DFT results

| formula | theory | remark | dissociation energy (T = 0 K) [eV] |
|---|---|---|---|
| gas-phase dissociation AlH(nBu)⁺ → Al(nBu) + H⁺ | ωB97M-V//ωB97X-D3(BJ) | not checked against measurements | 9.57 |
| unimolecular decomposition VO(NH2)2⁻ → O⁻ + V(NH2)2 in vacuum | ωB97M-V//ωB97X-D3(BJ) | not checked against measurements; unsure, as CCSD(T) disagrees | 5.84 |
| fragmentation of gaseous NH2Br⁺ to NHBr⁺ and a neutral H atom | ωB97M-V//ωB97X-D3(BJ) | not checked against measurements; a ground state's spin is unsure | 4.80 |
| gas-phase fragmentation of precursor ion IrO(OH)2⁺ to product ion IrO(OH)⁺ and neutral OH | ωB97M-V//ωB97X-D3(BJ) | not checked against measurements | 3.28 |
| unimolecular dissociation pathway Ni(PF3)4⁻ → PF3⁻ + Ni(PF3)3 in vacuum | ωB97M-V//ωB97X-D3(BJ) | not checked against measurements | 2.39 |
| gas-phase reaction P(O)H2⁻ → P(O)H⁻ + H | ωB97M-V//ωB97X-D3(BJ) | not checked against measurements | 2.87 |
| gas-phase dissociation SiCl3(NMe2)⁻ → SiCl2(NMe2) + Cl⁻ | ωB97M-V//ωB97X-D3(BJ) | not checked against measurements | 1.40 |
| gas-phase reaction CoCl2(AsH3)⁻ → CoCl(AsH3)⁻ + Cl | ωB97M-V//ωB97X-D3(BJ) | not checked against measurements; a ground state's spin is unsure; spin-contaminated | 5.15 |